DFT results

crystal  space group  case  functional  remark  result
Hf1 O4 Zr1  No. 7  Ta–Sc complex (TaHf–ScHf), polar orthorhombic phase, Hf and Zr in alternate (001) planes, charge +1, spin 1/2, about C1 symmetry, nucleus: O with 2 Hf at 2.04 to 2.22 Å and 1 Zr at 2.15 Å, 2.56 Å from the atom with the most spin  DD-PBE0 on HSE06 geometries  -  isotropic hyperfine parameter a for ¹⁷O -15.9 MHz; electron–nuclear dipolar coupling constant T for ¹⁷O (A∥ = A_iso + 2T) -18.4 MHz; e²qQ/h for ¹⁷O 2.09 MHz; local spin population from Voronoi analysis 0.108 electrons
baddeleyite-type HfO2  -  vacancy–Ca complex (VO–CaHf), charge -1, spin 1/2, on the O site with 3 Hf at a mean 2.08 Å, about C1 symmetry, nucleus: O with 3 Hf at 2.09 to 2.22 Å and 1 Ca at 2.33 Å, 4.52 Å from the atom with the most spin  r2SCAN on HSE06 geometries  in a test radical the isotropic part was over 25% off the all-electron value  isotropic hyperfine parameter a for ¹⁷O -8.75 MHz; electron–nuclear dipolar coupling constant T for ¹⁷O (A∥ = A_iso + 2T) -3.13 MHz